Simulation summary

cubic MgPtCu$_{4}$ (space group F-43m) by r2SCAN => lattice parameter along the a axis 6.795 Å
HfPd2Au6 (space group C2/m) by HSE06 => theoretical E$_{gap}$ 0.00 eV
rhombohedral ordered Ge$_{3.5}$Si$_{2.5}$C (space group R3m) by LDA => density of states within about 0.4 eV of the Fermi energy 0.084 states/eV per atom
La2Zn4Ga3Sn (space group P-4m2), neutral Zn interstitial, 30-atom cell by LDA => density of states within about 0.4 eV of the Fermi energy 0.260 states/eV per atom
Hf4S4Se3Te (space group P3m1), Cl substituting for S (site 1 of 4), 1 in 12 by SevenNet-l3i5 (machine-learned potential) (remark: doubtful: it includes the strain energy of another functional's geometry) => ΔE$_{sub}$ -0.20 eV
BaCaZnBi2 (space group Cmc21), Ge substituting for Bi (8-fold site), 1 in 12 by r²SCAN+SOC (remark: doubtful: it includes the strain energy of another functional's geometry) => ΔE$_{sub}$ 0.57 eV
Pd8Cu (space group I4/mmm), (110) surface, 17.3 Å film by HSE06 => density of states within about 0.2 eV of the Fermi energy 0.867 states/eV per atom
(001) orthorhombic CaNiSi$_{2}$ surface (space group Cmcm), film thickness 5.8 Å by mBEEF (remark: doubtful) => density of states within about 0.2 eV of the Fermi energy 0.561 states/eV per atom
orthorhombic ordered Hf$_{0.5}$Ti$_{0.5}$Si$_{0.5}$Ge$_{0.5}$O$_{4}$ (space group Imm2) by PBEsol => E$_{form}$ -2.67 eV atom⁻¹
MgZn2O3 (space group Amm2), Mn substituting for Zn (site 3 of 4), 1 in 8 by r²SCAN+rVV10 => total spin moment m$_{s}$ of the cell 5 Bohr magnetons, largest single-site spin moment (m$_{max}$) 4.207 Bohr magnetons
V3Pd2 (space group I4/mmm) by r2SCAN => density of states within about 0.4 eV of the Fermi energy 0.861 states/eV per atom
cubic BaFeO3 (space group Pm-3m), Cl substituting for O, 1 in 24 by LDA (remark: doubtful: it includes the strain energy of another functional's geometry) => ΔE$_{sub}$ 2.69 eV
(10-10) trigonal Au$_{3}$Bi$_{5}$Sb surface (space group P31m), film thickness 5.9 Å by r2SCAN => density of states within about 0.2 eV of the Fermi energy 0.471 states/eV per atom
monoclinic SnPtSSe$_{3}$ (space group Cm) by r²SCAN+D3(BJ) => theoretical minimum vertical band gap 1.149 eV
(111) cubic K$_{2}$GeF$_{6}$ surface, film thickness 14.2 Å by PBEsol+D3(BJ) => VBM depth below vacuum 8.12 eV
cubic CrPt$_{7}$ (space group Fm-3m), $\mathrm{Fe_{Cr}}$ center, 1 out of 4 by r2SCAN => lattice parameter along the a axis 7.849 Å, doped-site bond distance d$_{avg}$, averaged over the 12 nearest neighbours 2.754 Å, relative variation of the volume per atom -0.057 %
orthorhombic Y$_{3}$LuS$_{3}$O$_{4}$ (space group Amm2) by r2SCAN => mean separation ⟨d⟩ between lutetium and its 4 closest neighbors 2.190 Å
(11-20) trigonal CsCdTlCl$_{6}$ surface (space group P312), film thickness 10.2 Å by HSE06 => conduction band minimum below the vacuum level 4.79 eV
trigonal Ba$_{3}$ScZr$_{2}$O$_{9}$ (space group P-3m1), $\mathrm{v_{O}}^{×}$ center (next to 2 Zr), 30-atom supercell, elemental reference states by MS-B86bl (remark: doubtful: it includes the strain energy of another functional's geometry) => ΔE$_{f}$ 0.11 eV
(0001) rhombohedral V$_{2}$WMo$_{2}$ surface (space group R-3m), film thickness 4.4 Å by HSE06 => work function φ 3.55 eV
trigonal NaIrS$_{2}$ (space group P-3m1) by PET-MAD-S 1.6+D3(BJ) (machine-learned potential) => E$_{form}$ -0.93 eV atom⁻¹
(11-20) hexagonal InSn surface (space group P-6m2), film thickness 9.7 Å by HSE06 => work function φ 4.00 eV
tetragonal Zr$_{2}$TaRh (space group P4/mmm), $\mathrm{Sn_{Ta}}$ center, 1 out of 8 by PBEsol => ΔE$_{sub}$ -1.11 eV
tetragonal Au$_{5}$In (space group P4/mmm), $\mathrm{Hg_{In}}$ center, 1 out of 4 by PBEsol+D3(BJ) => density of states within about 0.4 eV of the Fermi energy 0.321 states/eV per atom
tetragonal Y$_{3}$AgZn$_{2}$ (space group P4/mmm) by r2SCAN => density of states within about 0.2 eV of the Fermi energy 0.776 states/eV per atom
ilmenite-type ZnGeO$_{3}$ (space group R-3), $\mathrm{Pd_{Zn}}$ center, 1 out of 8 by HSE06 (remark: doubtful: it includes the strain energy of another functional's geometry) => ΔE$_{sub}$ 3.20 eV
LiCrGe2O6 (space group C2/c) by r2SCAN => E$_{form}$ -2.05 eV atom⁻¹
monoclinic Ba$_{4}$PdSeI$_{2}$ (space group P2/m), $\mathrm{Se_{Pd}}^{×}$ center, simulation box of 32 atoms by SOGGA => density of states within about 0.4 eV of the Fermi energy 0.680 states/eV per atom
orthorhombic TaNb$_{2}$W$_{4}$Mo (space group Pmmm), $\mathrm{v_{Mo}}^{×}$ center, simulation box of 32 atoms by r2SCAN => density of states within about 0.4 eV of the Fermi energy 0.600 states/eV per atom
rhombohedral TiGa$_{13}$Al$_{2}$As$_{16}$ (space group R3) by HSE06 => theoretical ε(lowest unoccupied) − ε(highest occupied) 0.566 eV, largest single-site spin moment (m$_{max}$) 0.893 Bohr magnetons
monoclinic Ti$_{8}$PdSi$_{2}$Sb$_{4}$ (space group C2), $\mathrm{Ar_{i}}^{×}$ center, 30-atom supercell, elemental reference states by SevenNet-l3i5 (machine-learned potential) => ΔE$_{f}$ 0.96 eV
alpha-ZrI$_{2}$, two-dimensional crystal, thickness 1 layer by HSE06+D3 => VBM depth below vacuum 4.45 eV